{"formula": "bare Cu(111) surface", "case": "ordered monolayer of the thiol C12H23F3S (R-SH → RS* + ½ H2, R = 12,12,12-trifluorododecyl), surface density 3.64 molecules per nm², 1 in each cell", "xc": "optB88-vdW on rev-vdW-DF2 geometries", "remark": "this kind of calculation missed its lab check; without the metal adatoms that real thiolates bind; such changes were mostly too negative; noisy by about 0.05 eV", "ΔWF upon coating [eV]": 0.32}
{"formula": "bare monoclinic HfO2(-111)", "case": "ordered monolayer of the sulfonic acid C8H18O3S (R-SO3H → RSO3* + H*, R = octyl, H* on a surface anion), 4.58 molecules per nm², 2 per cell", "xc": "optB88-vdW on rev-vdW-DF2 geometries", "remark": "this kind of calculation missed its lab check; such changes were mostly too negative", "Φ_coated − Φ_uncoated (step in E_vac at zero band bending) [eV]": -0.68}
{"formula": "(111)-oriented silicon passivated with one hydrogen atom on each topmost atom", "case": "ordered monolayer of the alkene C10H20 (Si-H* + R-CH=CH2 → Si-CH2CH2R*, R = octyl), surface density 5.21 molecules per nm², 2 in each cell", "xc": "optB88-vdW on rev-vdW-DF2 geometries", "remark": "this kind of calculation missed its lab check; such changes were mostly too negative", "Φ_coated − Φ_uncoated (step in E_vac at zero band bending) [eV]": -0.89}
{"formula": "bare Ru(0001) surface", "case": "ordered monolayer of the phosphonic acid C11H26NO3P (R-PO(OH)2 → RPO3H* + ½ H2, R = 11-aminoundecyl), surface density 4.54 molecules per nm², 2 in each cell", "xc": "optB88-vdW on rev-vdW-DF2 geometries", "remark": "this kind of calculation missed its lab check; such changes were mostly too negative; noisy by about 0.05 eV", "ΔWF upon coating [eV]": -2.95}
{"formula": "bare Ta(110) surface", "case": "ordered monolayer of the thiol C8H18S (R-SH → RS* + ½ H2, R = octyl), surface density 4.35 molecules per nm², 1 in each cell", "xc": "BEEF-vdW on rev-vdW-DF2 geometries", "remark": "this kind of calculation missed its lab check; such changes were mostly too negative", "ΔWF upon coating [eV]": -2.35}
{"formula": "clean TiO₂ anatase (101)", "case": "ordered monolayer of the phosphonic acid C11H25O4P (R-PO(OH)2 → RPO3H* + H*, R = 11-hydroxyundecyl, H* on a surface anion), surface density 3.45 molecules per nm², 2 in each cell", "xc": "BEEF-vdW on rev-vdW-DF2 geometries", "remark": "this kind of calculation missed its lab check; such changes were mostly too negative", "Φ_coated − Φ_uncoated (step in E_vac at zero band bending) [eV]": -1.57}
{"formula": "bare TiN(100) surface", "case": "ordered monolayer of the carboxylic acid C7H6O2 (R-COOH → RCOO* + ½ H2, R = phenyl), surface density 4.48 molecules per nm², 2 in each cell", "xc": "BEEF-vdW on rev-vdW-DF2 geometries", "remark": "this kind of calculation missed its lab check; such changes were mostly too negative", "ΔWF upon coating [eV]": -0.07}
{"formula": "bare α-Al2O3(0001)", "case": "ordered monolayer of the amine C6H7N (R-NH2 → RNH2*, R = phenyl), 5.11 molecules per nm², 2 per cell", "xc": "rev-vdW-DF2", "remark": "this kind of calculation missed its lab check; such changes were mostly too negative", "Φ_coated − Φ_uncoated (step in E_vac at zero band bending) [eV]": -3.18}
{"formula": "bare Cu₂O(111) surface", "case": "ordered monolayer of the thiol C4H10S (R-SH → RS* + H*, R = butyl, H* on a surface anion), surface density 3.23 molecules per nm², 1 in each cell", "xc": "optB88-vdW on rev-vdW-DF2 geometries", "remark": "this kind of calculation missed its lab check; such changes were mostly too negative; a non-stoichiometric surface may be more stable; includes a rearrangement of the surface", "Φ_coated − Φ_uncoated (step in E_vac at zero band bending) [eV]": -1.35}
{"formula": "bare W(110) surface", "case": "ordered monolayer of the phosphonic acid C6H6F9O3P (R-PO(OH)2 → RPO3H* + ½ H2, R = 1H,1H,2H,2H-perfluorohexyl), surface density 2.83 molecules per nm², 1 in each cell", "xc": "r²SCAN+rVV10 on rev-vdW-DF2 geometries", "remark": "this kind of calculation missed its lab check; such changes were mostly too negative", "ΔWF upon coating [eV]": -1.89}
{"formula": "WO₃(001) (monoclinic, clean surface)", "case": "ordered monolayer of the thiol C6H6S (R-SH → RS* + H*, R = phenyl, H* on a surface anion), surface density 3.69 molecules per nm², 2 in each cell", "xc": "optB88-vdW on rev-vdW-DF2 geometries", "remark": "this kind of calculation missed its lab check; such changes were mostly too negative; protons moved, so the layer isn't quite the equation's product", "Φ_coated − Φ_uncoated (step in E_vac at zero band bending) [eV]": -1.82}
{"formula": "bare Mo(110) surface", "case": "ordered monolayer of the phosphonic acid C11H23O3P (R-PO(OH)2 → RPO3H* + ½ H2, R = undec-10-enyl), surface density 4.09 molecules per nm², 2 in each cell", "xc": "r²SCAN+rVV10 on rev-vdW-DF2 geometries", "remark": "this kind of calculation missed its lab check; such changes were mostly too negative", "ΔWF upon coating [eV]": -2.36}